SiCl4 adsorbed at 13.4 Si nm⁻² precoverage on the Ni-terminated δ-Ni2Si(100) surface (axes b<a<c), supercell area of 1.05 nm²; RPBE//rev-vdW-DF2 (remark: the same calculation in rev-vdW-DF2 missed its lab check on clean surfaces; it binds differently on the clean surface); shift in adsorption energy vs. the clean surface (positive if weaker): 0.17 eV
Ir(C2H4)2(acac) on Ir(111) with 6.2 CH3 nm⁻² preadsorbed, 1.61 nm² cell, acac: acetylacetonate; r2SCAN+rVV10//rev-vdW-DF2 (remark: the same calculation in rev-vdW-DF2 missed its lab check on clean surfaces; it may split as it lands; it binds differently on the clean surface); shift in adsorption energy vs. the clean surface (positive if weaker): 2.20 eV
WCl6 adsorbed on the H-precovered (7.2 nm⁻²), Si-terminated (112) surface of tetragonal WSi2, supercell area of 1.24 nm²; RPBE//rev-vdW-DF2 (remark: the same calculation in rev-vdW-DF2 missed its lab check on clean surfaces; the layer rearranges into a higher form than its reference, and a lower one may exist; a ligand has nearly left the adsorbed molecule; an adsorbed state may be short-lived); shift in adsorption energy vs. the clean surface (positive if weaker): 0.63 eV
adsorbed MoOCl3 on Mo(110) with preadsorbed Al at 14.3 atoms/nm², supercell area of 1.12 nm²; RPBE//rev-vdW-DF2 (remark: the same calculation in rev-vdW-DF2 missed its lab check on clean surfaces; it may split as it lands; an adsorbed state may be short-lived); shift in adsorption energy vs. the clean surface (positive if weaker): 1.20 eV
NH3 on ruthenium(10-15) with a chd precoverage of 1.2 per nm², 1.69 nm² cell, chd: 1,3-cyclohexadiene; rev-vdW-DF2 (remark: this method missed its lab check on clean surfaces; the clean surface's cell may differ in width); shift in adsorption energy vs. the clean surface (positive if weaker): 0.26 eV
Si3H8 adsorbed on the CH3O-precovered Si-terminated NbSi2(10-12) surface (7.8 CH3O/nm²), supercell area of 1.53 nm²; RPBE//rev-vdW-DF2 (remark: the same calculation in rev-vdW-DF2 missed its lab check on clean surfaces; the surface itself rearranges; an adsorbed state may be short-lived; it may split as it lands; it binds differently on the clean surface); shift in adsorption energy vs. the clean surface (positive if weaker): 0.37 eV
SiH2Cl2 on the Co/Si-terminated CoSi(100) surface at an initial Si adatom coverage of 13.7 nm⁻², supercell area of 1.17 nm²; optB88-vdW//rev-vdW-DF2 (remark: the same calculation in rev-vdW-DF2 missed its lab check on clean surfaces; an adsorbed state may be short-lived; it may split as it lands; it binds differently on the clean surface); shift in adsorption energy vs. the clean surface (positive if weaker): 1.10 eV
MoCl4 adsorbed on the CH3-precovered Si-terminated Mo3Si(110) surface (7.4 CH3/nm²), supercell area of 1.35 nm²; r2SCAN+rVV10//rev-vdW-DF2 (remark: the same calculation in rev-vdW-DF2 missed its lab check on clean surfaces; it may split as it lands; the layer has a lower arrangement that the search missed; it binds differently on the clean surface); shift in adsorption energy vs. the clean surface (positive if weaker): 2.56 eV
Si2H6 adsorbed on Si-terminated IrSi(011) (axes b < a < c) precovered with 2.5 CH2CHCH2 per nm², supercell area of 1.57 nm²; RPBE//rev-vdW-DF2 (remark: the same calculation in rev-vdW-DF2 missed its lab check on clean surfaces; it may split as it lands; an adsorbed state may be short-lived; it binds differently on the clean surface); shift in adsorption energy vs. the clean surface (positive if weaker): -0.05 eV
NH3 adsorbed on Rh(211) precovered with 1.7 hfac per nm², 1.78 nm² cell, hfac: hexafluoroacetylacetonate; RPBE//rev-vdW-DF2 (remark: the same calculation in rev-vdW-DF2 missed its lab check on clean surfaces; the layer has a lower arrangement that the search missed; the search may have missed a lower arrangement of the layer; the clean surface's cell may differ in width); shift in adsorption energy vs. the clean surface (positive if weaker): -0.32 eV
AlH(CH3)2 adsorbed on the mixed aluminum/scandium-terminated (111) face of Al3Sc already covered with 8.6 bromine atoms per square nanometer, supercell area of 1.16 nm²; rev-vdW-DF2 (remark: this method missed its lab check on clean surfaces; an adsorbed state may be short-lived; it binds differently on the clean surface); shift in adsorption energy vs. the clean surface (positive if weaker): 0.82 eV
AlH(CH3)2(ads) on θ-CuAl2(001) (Al-term., 9.6 Cl/nm² preadsorbed), supercell area of 1.46 nm²; r2SCAN+rVV10//rev-vdW-DF2 (remark: the same calculation in rev-vdW-DF2 missed its lab check on clean surfaces; the surface itself rearranges; the layer rearranges into a higher form than its reference, and a lower one may exist; the layer has a lower arrangement that the search missed; may include a further rebuilding of the surface; it binds differently on the clean surface); shift in adsorption energy vs. the clean surface (positive if weaker): 0.35 eV